DFT results

Q: What does PBEsol give for the band of the bend of OH bonded to Si (mixed with the bend of OH bonded to Ge; the higher in wavenumber of 2 such; one mode per cell) at the reacting site before the step Ge-O-H* + HfCl4 → Ge-O-HfCl3* + HCl (earlier: GeCl4 binds at O-H and loses Cl as HCl, then H2O replaces the grafted group's Cl with OH, releasing HCl (three times)) on α-cristobalite SiO2(101) slab bearing 4.9 single silanols (≡Si-OH) per square nanometer of surface (A_cell = 1.6 nm²) (remark: such values missed their lab check in r2SCAN+rVV10)?
A: The ν̃_harm is 1061 cm-1.